Simulation summary

surface reaction Si3H8* → SiH3SiH2* + SiH3* over Si-terminated C54-phase TiSi2(111) pre-covered by 1.7 adsorbed C6H6 per square nanometre, periodic surface cell of 1.82 square nanometres by r2SCAN+rVV10//rev-vdW-DF2 (remark: not checked against measurements; a pose with a barely broken bond is lower; an adsorbed state may be short-lived; it may split as it lands) → reaction energy (each species adsorbed separately) -0.69 eV
reaction Hf(NH2)CpCl2* → Hf(HCl)Cp(NH)Cl* on Hf/N-terminated HfN(100) by r2SCAN+rVV10//rev-vdW-DF2 (remark: this method puts whole depositions too far uphill) → reaction energy (each species adsorbed separately) 2.60 eV